Task: estimate the DFT (PBEsol) result for RuGe2 (space group C2/m).
Answer: DOS within ~0.2 eV of E<sub>F</sub> 0.228 states/eV per atom, polycrystalline shear modulus in the Voigt-Reuss-Hill approximation 99.96 GPa, Hill Young's modulus E<sub>H</sub> 248.8 GPa, VRH Poisson's ratio 0.245, longitudinal wave speed c<sub>L</sub> in a polycrystal 5.763 km/s and transverse wave speed c<sub>T</sub> in a polycrystalline solid 3.351 km/s

Q: What does PET-OMat-S (machine-learned potential) give for tetragonal NaAlSnSe<sub>4</sub> (space group #82)?
A: The volume is 31.0 Å³/atom.